Simulation summary

Q: What does TASK give for RbAlS2 (rubidium aluminum sulfide) [Ama2]?
A: The theoretical bandgap is 5.94 eV.

Task: estimate the vdW-DF3-opt1 result for TiMo intermetallic [Pmmm] ((1,1) superlattice).
Answer: cell volume per atom 15.8 Å^3/atom

Task: estimate the HLE17 result for Rh6IrPt intermetallic [P4/mmm] ((1,1) superlattice).
Answer: D(E) averaged from about 0.4 eV below to about 0.4 eV above E_F 1.575 states/eV per atom

Q: What does PET-OMat-S (machine-learned potential) give for Zn2C (zinc carbide) [Fm-3m]?
A: The ΔH_f is 0.68 eV/atom.

Q: What does r²SCAN give for Mg2Au4AlGa intermetallic [P-3m1] ((1,1) superlattice)?
A: The cell volume per atom is 17.9 Å^3/atom.

Task: estimate the r²SCAN result for ZrTiPt2Ni2Cd2 [P-4m2] (2 + 2 superlattice).
Answer: D(E) averaged from about 0.4 eV below to about 0.4 eV above E_F 0.648 states/eV per atom

Task: estimate the HSE result for Ba3STe2 [P-3m1].
Answer: ΔH_f -2.10 eV/atom

Q: What does GGA-PBEsol give for Pu2Ir3Rh3B4 (plutonium iridium rhodium boride) [P6/mmm] ((1,1) superlattice)?
A: The ΔH_f is -0.63 eV/atom.